Simulation summary

## Zr-doped Zn2SnO4 (P4122), 6.25% Zr_Zn, 1.5×10²¹ cm⁻³, periodic array of neutral dopants, site beside 6 O, at the undoped r2SCAN lattice, site symmetry 2, no spin-orbit coupling
DFT (r2SCAN) results
remark: not checked against measurements; another form is close in energy, and other methods may prefer it
ratio of free-electron concentration to dopant concentration: 2